Calculated properties

Calculations on tetragonal CsCuGe2 in P4_2/mmc with PBEsol (remark: doubtful: it relaxed to a cell whose proportions differ from the given one's by over 8%) yield a formation energy per atom of 0.51 eV per atom. Calculations on trigonal Mg3Hg2ZnSe6 in P3m1 with TPSS (remark: doubtful: it includes the strain energy of another functional's geometry) yield a formation energy per atom of -0.82 eV per atom. With r2SCAN, we obtain for trigonal TaSi2C3 in P3m1 a formation energy per atom of -0.10 eV per atom. Calculations on tetragonal HfZrTa2Ge2 in I4mm with r2SCAN+SOC yield a formation energy per atom of -0.67 eV per atom. Calculations on hexagonal Hf4SnC2As in P-6m2 with HSE06 (remark: doubtful: it includes the strain energy of another functional's geometry) yield a formation energy per atom of -0.99 eV per atom. Calculations on orthorhombic As2S5 in Fdd2 with SCAN+rVV10 yield a formation energy per atom of -0.14 eV per atom. Experimentally, As2S5 (phase not stated) has a formation enthalpy of -146 kJ/mol (298 K). With vdW-DF-C09, we obtain for Ba3SrO3 in R3m a formation energy per atom of -2.36 eV per atom. With PET-OMAD-S+D3(BJ) (machine-learned potential), we obtain for triclinic HgGaAlTeSe3 in P1 a formation energy per atom of -0.45 eV per atom. Calculations on trigonal InSBr in P3m1 with PET-OMat-S+D3(BJ) (machine-learned potential) yield a formation energy per atom of -0.88 eV per atom. Calculations on chalcopyrite CuGaTe2 with PBEsol yield a formation energy per atom of -0.24 eV per atom. As measured, it has a formation enthalpy of -168.2 kJ/mol. With r2SCAN, we obtain for As3GaN4 in P3m1 a formation energy per atom of 0.75 eV per atom. Calculations on cubic Pt6Al2B in Fm-3m with LAK (remark: doubtful: it includes the strain energy of another functional's geometry) yield a formation energy per atom of -0.54 eV per atom. With LDA, we obtain for monoclinic Cd5SSeTe3 in Cm (remark: doubtful: it includes the strain energy of another functional's geometry) a formation energy per atom of -0.42 eV per atom. Calculations on rhombohedral AgCu2Sn4 in R-3m with rVV10 (remark: doubtful: it includes the strain energy of another functional's geometry) yield a formation energy per atom of 0.04 eV per atom. Calculations on cubic HfCuNiAl in F-43m with LDA yield a formation energy per atom of -0.53 eV per atom. Calculations on Ba2Li3Ge in R-3m with r2SCAN (remark: doubtful: it relaxed to a cell whose proportions differ from the given one's by over 8%) yield a formation energy per atom of -0.14 eV per atom.